Simulation summary

Q: What does PBEsol on rescaled r2SCAN geometries give for a free-standing 0.75 nm thick (100) film of ruthenium aluminide (RuAl) (#221) (5 atomic layers, both faces Al-terminated, with 5.6 F atoms/nm² adsorbed in an ordered layer on the top face) (remark: not checked against measurements)?
A: The E_ads per F atom (vs. ½ F₂, negative = exothermic, ZPE excluded) is -4.48 eV.